Calculated properties

- Cr-Fe-Ir compound CrFe14Ir in Cmmm, no. 65: DFT-r2SCAN Vzz at the Ir nucleus 16.3 ×10²¹ V/m², (Vxx − Vyy)/Vzz at the Ir site 0.24
- K4Cu3PdF12 in P42/mmc: r2SCAN+U occupation n_2p per F atom 5.7, occupied F 2p band center relative to the valence band maximum -4.15 eV
- La3Si3Cl2 in C2/m, no. 12, electron transport: HSE06 + spin-orbit coupling thermopower at 900 K for a doping level of 1e+18 cm⁻³ -19 μV/K, thermopower at 900 K for a doping level of 1e+19 cm⁻³ -19 μV/K, thermopower at 900 K for a doping level of 1e+20 cm⁻³ -19 μV/K
- Rh3PtIn4 in I4/mmm: DFT-r2SCAN Vzz at the Pt nucleus -3.54 ×10²¹ V/m², (Vxx − Vyy)/Vzz at the Pt site 0.00
- double perovskite Sr2NdTaO6, V_Nd defect: r2SCAN with HSE06 band edges unpaired electron count excluding 4f shells at charge 0 1
- vanadium ditelluride in C2/m, no. 12: r2SCAN + spin-orbit coupling magnetocrystalline anisotropy K 0.80 MJ/m³, magneto-crystalline anisotropy energy E_MCA 0.39 meV per magnetic atom
- As2O5 in P41212, W on As's site, site 4a at 0.1 0.1 0: r2SCAN with HSE06 band edges (remark: further charges may be stable) FWHM at 300 K of the luminescence from hole capture by a centre of charge 0 0.65 eV
- Ba3AuP (barium gold phosphide) in P21/m, no. 11: r2SCAN+rVV10 Vzz at the Au nucleus 12.5 ×10²¹ V/m², (Vxx − Vyy)/Vzz at the Au site 0.64, absolute value of the nuclear quadrupole coupling constant of gold 166 MHz, maximum gold nuclear quadrupole resonance (NQR) frequency 88.4 MHz
- Y3RhIrPtZn3 in P-6, no. 174, Mössbauer hyperfine parameters of 193Ir: DFT-r2SCAN QS(Ir) 4.15 mm/s, Vzz at the Ir nucleus 26.9 ×10²¹ V/m², (Vxx − Vyy)/Vzz at the Ir site 0.00
- BaGa(BO3)F2 in P63/m, Si on B's site, in the growth that favours it most: r2SCAN with HSE06 band edges defect formation energy at mid-gap 0.46 eV
- Sc-Cu-Au-Al compound Sc4Cu2AuAl in R-3m, no. 166, Mössbauer hyperfine parameters of 197Au: DFT-r2SCAN QS(Au) 0.21 mm/s, Vzz at the Au nucleus 2.01 ×10²¹ V/m², (Vxx − Vyy)/Vzz at the Au site 0.00
- platinum diselenide in P-3m1, no. 164, r2SCAN-optimized structure: evGW0 calculated min. direct gap 1.27 eV
- Hf3VS8 in C2/m: r2SCAN+rVV10 Hf 5d partial density of states at the Fermi level per eV per Hf atom 0.011, V 3d partial density of states at the Fermi level per eV per V atom 0.40, S 3p partial density of states at the Fermi level per eV per S atom 0.051
- SrBiS2F in P4/nmm, no. 129: r2SCAN+rVV10 shifted to the HSE06 gap direct-transition absorption coefficient α(589 nm) 26 per μm
- Zr-Ir-In compound Zr5Ir2In4 in Pbam, no. 55: DFT-r2SCAN Vzz at the Ir nucleus 30.0 ×10²¹ V/m², (Vxx − Vyy)/Vzz at the Ir site 0.25, absolute value of the nuclear quadrupole coupling constant of iridium 592 MHz, maximum iridium nuclear quadrupole resonance (NQR) frequency 299 MHz
- bismuth orthoborate in P21/c, no. 14, Eu_Bi defect, optimal growth conditions for forming the defect: r2SCAN with HSE06 band edges defect formation energy at mid-gap 0.61 eV
- Hf3VZn8 in R3m: r2SCAN + spin-orbit coupling magnetocrystalline anisotropy K 0.36 MJ/m³, magneto-crystalline anisotropy energy E_MCA 0.42 meV per magnetic atom
- Cs3NaHg2F9 (cesium sodium mercury fluoride) in P-3m1, no. 164: DFT-r2SCAN spin wave stiffness parameter Dsw 382 meV Å², micromagnetic exchange stiffness 0.56 pJ/m
- MnFeSi4 in P4/mmm: DFT-r2SCAN CIELAB yellow-blue coordinate b* 2
- strontium lutetium oxide in Pnma, no. 62, Cl_O defect, 4c site (0.48, 0.25, 0.28), most favorable growth conditions for this defect: r2SCAN with HSE06 band edges (remark: further charges may be stable) defect formation energy at mid-gap 0.83 eV
- Y2PtZn5 in Cmcm: DFT-r2SCAN Vzz at the Pt nucleus 30.2 ×10²¹ V/m², (Vxx − Vyy)/Vzz at the Pt site 0.07
- Y3Mn2Co7 in R-3m: r2SCAN + spin-orbit coupling orbital moment of Mn for c-axis magnetisation 0.003 Bohr magnetons, Mn orbital magnetic moment (spin quantization axis along a) 0.015 Bohr magnetons
- Ra2LuAsO6 in Fm-3m, no. 225: DFT-r2SCAN calculated electronic band gap Eg with SOC included 3.34 eV
- FePd2Se6 in C2/m: r2SCAN+rVV10 average Bader charge of Fe 0.90 e, average Bader charge of Pd 0.31 e, average Bader charge of Se -0.25 e